K₂ZnSnSe₄ (I4̄2m); AM05; volume: 27.0 Å³/atom